monoclinic ZrO₂ [P2₁/c], niobium substitutional on zirconium, N↑ − N↓ equivalent to 1 μB at q = 0 and 2 μB at q = -1 by DD-r²SCAN (remark: the host also self-traps holes; such values missed their lab check) → vertical emission energy for radiative hole capture at charge state -1 3.83 eV, E_abs for hole photoemission to the valence band from q = 0 (vertical) 5.66 eV
β-Si₃N₄, pair made of a titanium substitutional on silicon and hydrogen at an interstitial site, net magnetization 1 μB (q = 0), 0 μB (q = -1), metastable geometry for q = 0 by DD-r²SCAN (remark: a lower electronic state was found; such values missed their lab check) → vertical emission energy for recombination of a conduction band electron with the defect in charge state 0 0.17 eV, vertical excitation energy from the defect level to the CBM, initial charge state -1 6.35 eV, vertical emission energy for radiative hole capture at charge state -1 0.60 eV, E_abs for hole photoemission to the valence band from q = 0 (vertical) 6.78 eV
cubic Y2O3 [Ia-3], vanadium (V, which isn't a vacancy) on Y's site, on the Y site with 6 O neighbours at a mean 2.28 Å, net spin 1 μB at charge +1 and 2 μB at charge 0 by DFT-HSE06 (remark: the host also self-traps holes; such energies were too low in their lab check) → vertical emission energy for radiative hole capture at charge state 0 1.40 eV, E_abs for hole photoemission to the valence band from q = +1 (vertical) 3.80 eV
monoclinic Ga₂O₃, potassium substitutional on gallium, at the Ga site with 6 O neighbors (average distance 2.00 Å), spin moment 1 μB in the +1 charge state and 0 μB in the 0 charge state by HISS (remark: the same atoms are lower as another defect; such values missed their lab check) → vertical emission energy for recombination of a conduction band electron with the defect in charge state +1 2.28 eV, vertical excitation energy from the defect level to the CBM, initial charge state 0 5.02 eV
AlN, pair made of a silicon substitutional on aluminum and a vacancy on the nitrogen sublattice, net magnetization 1 μB (q = +3), 0 μB (q = +2), metastable geometry for q = +3 by HISS (remark: one charge is never the lowest (negative U); the pair isn't bound at some charges; such values missed their lab check) → vertical emission energy for recombination of a conduction band electron with the defect in charge state +3 4.38 eV, E_abs for hole photoemission to the valence band from q = +3 (vertical) 2.24 eV
alpha-quartz SiO2 [P3221], Zr on Si's site next to interstitial H, net spin 0 μB at charge +1 and 1 μB at charge 0 by DFT-HSE06 (remark: one charge is never the lowest (negative U); such energies were too low in their lab check) → vertical emission energy for recombination of a conduction band electron with the defect in charge state +1 0.81 eV, vertical excitation energy from the defect level to the CBM, initial charge state 0 3.60 eV, vertical emission energy for radiative hole capture at charge state 0 4.22 eV, E_abs for hole photoemission to the valence band from q = +1 (vertical) 7.01 eV
ZrHfO₄ [Pc], pair made of a scandium substitutional on hafnium and hydrogen at an interstitial site, N↑ − N↓ equivalent to 0 μB at q = 0 and 1 μB at q = -1 by DD-r²SCAN (remark: one charge is never the lowest (negative U); the host also self-traps holes; such values missed their lab check) → vertical emission energy for radiative hole capture at charge state -1 4.61 eV
m-HfO₂, pair made of a carbon substitutional on oxygen and a silicon substitutional on hafnium, O site with Hf coordination number 4 and average bond distance 2.20 Å, supercell moment 0 μB for charge +2, 1 μB for charge +1, metastable atomic arrangement for charge +2 by DD-r²SCAN (remark: it has rearranged away from the named sites; one charge is never the lowest (negative U); the host also self-traps holes; such values missed their lab check) → vertical emission energy for radiative hole capture at charge state +1 1.40 eV, E_abs for hole photoemission to the valence band from q = +2 (vertical) 4.01 eV
3C-SiC [F4̄3m], magnesium substitutional on silicon, N↑ − N↓ equivalent to 2 μB at q = 0 and 1 μB at q = -1 by DFT-r2SCAN (remark: such energies were too low in their lab check) → vertical emission energy for recombination of a conduction band electron with the defect in charge state 0 0.96 eV, vertical excitation energy from the defect level to the CBM, initial charge state -1 1.36 eV, vertical emission energy for radiative hole capture at charge state -1 0.36 eV, E_abs for hole photoemission to the valence band from q = 0 (vertical) 0.77 eV
rutile TiO₂ [P4₂/mnm], mercury substitutional on titanium, N↑ − N↓ equivalent to 1 μB at q = +1 and 0 μB at q = 0 by DD-r²SCAN (remark: one charge is never the lowest (negative U); depends on the cell's size; the host also self-traps holes; such values missed their lab check) → vertical emission energy for radiative hole capture at charge state 0 0.08 eV, E_abs for hole photoemission to the valence band from q = +1 (vertical) 1.84 eV
MgO [Fm-3m], Hf on Mg's site, net spin 0 μB at charge +2 and 1 μB at charge +1 by DD-r²SCAN (remark: such values missed their lab check) → vertical emission energy for recombination of a conduction band electron with the defect in charge state +2 0.62 eV, vertical excitation energy from the defect level to the CBM, initial charge state +1 3.36 eV, vertical emission energy for radiative hole capture at charge state +1 5.26 eV, E_abs for hole photoemission to the valence band from q = +2 (vertical) 8.00 eV
bixbyite In2O3 [Ia-3], Tc on In's site, on the In site with 6 O neighbours at a mean 2.19 Å, net spin 1 μB at charge +3 and 2 μB at charge +2 by DFT-HSE06 (remark: such energies were too low in their lab check) → vertical emission energy for recombination of a conduction band electron with the defect in charge state +3 0.76 eV
diamond cubic Si [Fd-3m], Bi on Si's site next to Te on Si's site, net spin 0 μB at charge +1 and 1 μB at charge 0 by DD-r²SCAN (remark: it has rearranged away from the named sites; such values missed their lab check) → vertical emission energy for recombination of a conduction band electron with the defect in charge state +1 0.12 eV, vertical excitation energy from the defect level to the CBM, initial charge state 0 0.20 eV, vertical emission energy for radiative hole capture at charge state 0 0.95 eV, E_abs for hole photoemission to the valence band from q = +1 (vertical) 1.03 eV
GaN, pair made of an aluminum substitutional on gallium and a lithium substitutional on gallium, N↑ − N↓ equivalent to 1 μB at q = -1 and 0 μB at q = -2 by DFT-HSE06 (remark: such energies were too low in their lab check) → vertical emission energy for recombination of a conduction band electron with the defect in charge state -1 1.25 eV, vertical excitation energy from the defect level to the CBM, initial charge state -2 2.64 eV, vertical emission energy for radiative hole capture at charge state -2 0.57 eV, E_abs for hole photoemission to the valence band from q = -1 (vertical) 1.96 eV
GaP, rhenium substitutional on gallium, N↑ − N↓ equivalent to 1 μB at q = +1 and 0 μB at q = 0 by DFT-HSE06 (remark: such energies were too low in their lab check) → vertical emission energy for recombination of a conduction band electron with the defect in charge state +1 1.78 eV, vertical excitation energy from the defect level to the CBM, initial charge state 0 1.96 eV, vertical emission energy for radiative hole capture at charge state 0 0.30 eV, E_abs for hole photoemission to the valence band from q = +1 (vertical) 0.48 eV
sapphire (Al₂O₃), pair made of a carbon substitutional on oxygen and a vacancy on the oxygen sublattice, net magnetization 0 μB (q = +2), 1 μB (q = +1), metastable geometry for q = +1 by DD-r²SCAN (remark: it has rearranged away from the named sites; a lower electronic state was found; such values missed their lab check) → vertical emission energy for recombination of a conduction band electron with the defect in charge state +2 2.60 eV, vertical excitation energy from the defect level to the CBM, initial charge state +1 8.18 eV, vertical emission energy for radiative hole capture at charge state +1 1.97 eV, E_abs for hole photoemission to the valence band from q = +2 (vertical) 7.55 eV